Simulation summary

Within r2SCAN+rVV10, SbAs2P in R3m is found to have a Bader partial charge averaged over Sb sites of 0.59 e, a Bader partial charge averaged over As sites of -0.02 e and a Bader partial charge averaged over P sites of -0.55 e. CuPtS2 in Pmna was studied in r²SCAN, where its Bader partial charge averaged over Cu sites equals 0.66 e, its Bader partial charge averaged over Pt sites equals 0.26 e and its Bader partial charge averaged over S sites equals -0.46 e. Within r2SCAN+rVV10, LaYb3S6 in P2_1/m is found to have a Bader partial charge averaged over La sites of 1.91 e, a Bader partial charge averaged over Yb sites of 1.86 e and a Bader partial charge averaged over S sites of -1.25 e. LiAcZr2N4 in Cmcm was studied in r²SCAN, where its Bader partial charge averaged over Li sites equals 0.84 e, its Bader partial charge averaged over Ac sites equals 2.00 e, its Bader partial charge averaged over Zr sites equals 2.31 e and its Bader partial charge averaged over N sites equals -1.86 e.